We ran PBEsol on Ir4P4Te3S (R3) (remark: without LO-TO splitting) and found that its ω_max(Γ) is 407 cm-1. We ran HSE06@PBE on BeLiAs (P4/nmm) (-3% equibiaxial strain in (100)) and found that its calculated minimum direct band gap is 1.637 eV. When Sb2S2Se (R-3m) (-2.25% biaxial strain parallel to (0001), zero out-of-plane strain) is calculated with HSE06+D3, the lowest Γ-point phonon frequency excluding acoustic modes (imaginary reported as negative) is 58.37 cm-1. When HfSi2C3 (Imm2) is calculated with r2SCAN, the lowest Γ-point phonon frequency excluding acoustic modes (imaginary reported as negative) is 166.1 cm-1.